Computed values

We ran r²SCAN and HSE06 on NaMnP (space group P4/nmm, #129) and found that its static dielectric constant is 11.5. We ran DFT-r2SCAN on Sr2Pt3O8 (space group C2/m) and found that its static dielectric constant is 8.9. We ran r²SCAN and HSE06 on AgBiCu2F8 (space group I422, #97) and found that its static dielectric constant is 10.3. We ran r²SCAN and r²SCAN+rVV10 on K3WO(SH)S3 (space group Pmn21, #31) and found that its static dielectric constant is 5.9. We ran DFT-r2SCAN on BaSr2GaO4F (space group I4/mcm) and found that its static dielectric constant is 14.3. When Co2In2O7 (space group I41/amd, #141) is calculated with r²SCAN+U and HSE06, the static dielectric constant is 18.6. When olivine magnesium manganese silicate is calculated with r²SCAN+U and HSE06, the static dielectric constant is 8.1. When CrPSeS3 (space group C2/m, #12) is calculated with r²SCAN+rVV10 and PBEsol+U, the static dielectric constant is 9.6. When SrFe2(SeO3)4 (space group P2/m, #10) is calculated with r²SCAN+U and HSE06, the static dielectric constant is 10.6. We ran DFT-r2SCAN on LiBr·H2O (space group Cmcm, #63) and found that its static dielectric constant is 9.0. We ran DFT-r2SCAN on barium nitridoborate (space group P212121, #19) and found that its static dielectric constant is 16.1. We ran DFT-r2SCAN on lithium disilicate (space group Pbcn, #60) and found that its static dielectric constant is 5.2. When BaZn2F6 (space group P-31m) is calculated with DFT-r2SCAN, the static dielectric constant is 8.8. When inverse spinel nickel gallate (space group Imma, #74) is calculated with r²SCAN+U and HSE06, the static dielectric constant is 9.9. We ran r²SCAN+U and HSE06 on SrFeRhO6 (space group P312, #149) and found that its static dielectric constant is 16.5. When Ba5Ga4Se10 (space group Fmm2, #42) is calculated with r²SCAN and r²SCAN+rVV10, the static dielectric constant is 15.4. When sodium arsenide (space group P63/mmc, #194) is calculated with DFT-r2SCAN, the static dielectric constant is 13.0. We ran r²SCAN and r²SCAN+rVV10 on Ga2TeSe2 (space group I41md, #109) and found that its static dielectric constant is 8.9. When Ba2CaIn2P4 (space group C2/m, #12) is calculated with r²SCAN and r²SCAN+rVV10, the static dielectric constant is 20.4. We ran r²SCAN and r²SCAN+rVV10 on K2AgBi (space group Cmcm, #63) and found that its static dielectric constant is 11.6. We ran r²SCAN and r²SCAN+rVV10 on MgCd2ZnSe4 (space group I-4, #82) and found that its static dielectric constant is 8.8. When Li2PtO3 (space group C2/m) is calculated with DFT-r2SCAN, the static dielectric constant is 17.8. We ran DFT-r2SCAN on Rb4CdV5O15Cl (space group P4) and found that its static dielectric constant is 10.7. We ran r²SCAN and r²SCAN+rVV10 on C6H6CaCl2N2O (space group Pc, #7) and found that its static dielectric constant is 4.2. When pyrochlore lutetium pyrogermanate is calculated with DFT-r2SCAN, the static dielectric constant is 18.3. We ran r²SCAN and r²SCAN+rVV10 on Sr2Ca2Sb2S (space group I4/mmm, #139) and found that its static dielectric constant is 26.3. We ran r²SCAN and r²SCAN+rVV10 on GeSb4S7 (space group P21/m, #11) and found that its static dielectric constant is 49.7. We ran r²SCAN and r²SCAN+rVV10 on hafnium molybdate (space group P-3m1, #164) and found that its static dielectric constant is 10.7. We ran DFT-r2SCAN on Na2[B(OH)4]Cl (space group P4/nmm, #129) and found that its static dielectric constant is 4.8. When K3(CO3)F (space group R-3c) is calculated with DFT-r2SCAN, the static dielectric constant is 6.2. When CdZnO2 (space group P3m1, #156) is calculated with DFT-r2SCAN, the static dielectric constant is 11.4. When ScGeSbO6 (space group P42nm, #102) is calculated with DFT-r2SCAN, the static dielectric constant is 14.1.